r²SCAN+rVV10 predicts that a Ru atom (in a molecule with no bond to the surface; bonded to 7 C) of intact adsorbed tricarbonyl(1,3-cyclohexadiene)ruthenium on amorphous Al2O3 with 7.2 OH per nm² (coverage 0.90 per nm²) (remark: one small patch, and a learned potential made the glass; the surface is metastable, as it has a lower form) has a shortest bond length Ru-C of 1.89 Å, a longest bond length Ru-C of 2.24 Å and a height above the adsorbate-free surface's top heavy atom of 1.6 Å.

r²SCAN+rVV10 predicts that a Ru atom (in C5H5Ru; bonded to 5 C, and to 3 Rh of the surface) of reacted RuCp2 (split into C5H5Ru (on Rh) and C5H5 (on Rh)) on bare Rh(111) (coverage 1.01 per nm²) (remark: other products may be lower) has a shortest bond length Ru-C of 2.23 Å, a longest bond length Ru-C of 2.24 Å, a shortest bond length Ru-Rh (to the surface) of 2.43 Å, a longest bond length Ru-Rh (to the surface) of 2.45 Å and a height above the adsorbate-free surface's top heavy atom of 1.8 Å.